Computed values

Mg6As3Bi (R-3m), +1.5% (0001) biaxial strain by WC -> mean density of states in a window of roughly ±0.2 eV centred on E_F 0.211 states/eV per atom